Calculated properties

- amorphous SiO$_2$ after drying, with 1.4 free OH/nm² and exposed, strained Si centers, Cl atom (in ClF; bonded to F, and to O of the surface) of reacted ClF3 (split into ClFO (with O from the slab, with no bond to the surface) and 2 × F (on Si)), coverage = 0.69/nm2: HSE06 ΔSCF on r2SCAN+rVV10 geometries (remark: not checked against measurements; one small patch, and a learned potential made the glass; the surface is metastable, as it has a lower form; other products may be lower; less sure, as electrons probably drifted into a level that the hole pulls down) E$_B$(Cl 2p3/2) − E$_B$(Cl 2p3/2 of Cl bonded to 3 F in gas-phase ClF$_3$) -1.89 eV
- InGaZnO$_4$ (P2/m), gallium–oxygen divacancy ($\mathrm{V_{Ga}}$–$\mathrm{V_{O}}$), Ga and Zn ordered in rows, charge 0, spin 1/2, on the O site with 2 Ga and 2 Zn at a mean 1.99 Å, about C1 symmetry, nucleus: O with 2 Ga at 1.88 to 2.17 Å and 2 Zn at 1.99 to 2.00 Å, 2.55 Å from the atom with the most spin: r2SCAN on HSE06 geometries (remark: in a test radical the isotropic part was over 25% off the all-electron value) ¹⁷O isotropic hyperfine coupling constant -21.0 MHz, anisotropic part b of the ¹⁷O hyperfine interaction (A∥ = a$_{iso}$ + 2b) -14.1 MHz